First-principles data

forsterite (Mg2SiO4) was studied in r2SCAN, where its conduction-band effective mass equals 0.42 m_e. Within PBE, a two-dimensional (2D) nanosheet of InSe (+1.5% biaxial strain in its plane) is found to have a conduction-band effective mass of 0.17 m_e. ordered GaP0.75As0.25 [No. 38] was studied in PBEsol (remark: doubtful), where its conduction-band effective mass equals 0.16 m_e. HfPtS4 [P2/m] (+0.75% biaxial strain in the (100) plane) was studied in r2SCAN+D3(BJ), where its conduction-band effective mass equals 0.44 m_e.